r²SCAN gives HgRbCs<sub>2</sub>F<sub>5</sub> (space group Pmm2, orthorhombic) a theoretical density of 5.13 g/cm³, a decomposition energy (negative if stable) of 28 meV per atom and a cohesive energy of the solid of 3.26 eV per atom.

PBE predicts that iron tribromide (FeBr<sub>3</sub>) (space group R-3, rhombohedral) has a theoretical density of 3.78 g/cm³, a decomposition energy (negative if stable) of 34 meV per atom and a cohesive energy of the solid of 2.71 eV per atom. When it is measured, the density is 4.5 g/cm³ (hexagonal) and the cohesive energy is 2.64 eV per atom (heats of formation).

r²SCAN predicts that Cu<sub>2</sub>La<sub>2</sub>Br (space group P-6m2, hexagonal) (nonmagnetic calculation) has a theoretical density of 6.17 g/cm³, a cohesive energy of the solid of 4.18 eV per atom and a density of states at the Fermi level of 0.62 per eV per atom.

r²SCAN predicts that Fe<sub>4</sub>CuLiO<sub>8</sub> (space group C2/m, monoclinic) has a theoretical density of 4.98 g/cm³, a decomposition energy (negative if stable) of 15 meV per atom, a cohesive energy of the solid of 4.92 eV per atom and a density of states at the Fermi level of 0.08 per eV per atom.

r²SCAN gives LiBrF<sub>4</sub> (space group P4<sub>2</sub>/m, tetragonal) a theoretical density of 2.97 g/cm³, a decomposition energy (negative if stable) of 33 meV per atom and a cohesive energy of the solid of 2.73 eV per atom.

r²SCAN gives TaRb<sub>3</sub>Te<sub>4</sub> (space group I-43m, cubic) a theoretical density of 4.51 g/cm³, a decomposition energy (negative if stable) of 41 meV per atom and a cohesive energy of the solid of 3.37 eV per atom.

r²SCAN gives MoTaCa<sub>2</sub>O<sub>6</sub> (space group P2<sub>1</sub>/c, monoclinic) a theoretical density of 6.19 g/cm³, a decomposition energy (negative if stable) of 33 meV per atom and a cohesive energy of the solid of 6.45 eV per atom.

PBE gives Sr2Sn (space group P-62m) a theoretical density of 4.17 g/cm³, a decomposition energy (negative if stable) of 29 meV per atom, a cohesive energy of the solid of 2.73 eV per atom and a density of states at the Fermi level of 0.04 per eV per atom. In experiments on Sr2Sn (NiSiTi type, Pnma), the density is 4.29 g/cm³ (X-ray diffraction).